Simulation summary

formula & system & theory & remark & A(⁹¹Zr) principal value (smallest in magnitude) [MHz] & A(⁹¹Zr) principal value (middle in magnitude) [MHz] & A(⁹¹Zr) principal value (largest in magnitude) [MHz] \\
\hline
baddeleyite (zirconia) & (La_Zr–Hf_Zr) defect complex, charge 0, spin 1/2, about C1 symmetry, nucleus: Zr with 7 O at 2.04 to 2.25 Å, 3.19 Å from the atom with the most spin & HSE06 hybrid DFT & a lower, rearranged state exists; the isotropic part is numerically unsure by about 3 MHz; the isotropic part lacks core polarization & 4.37 & 4.49 & 4.90 \\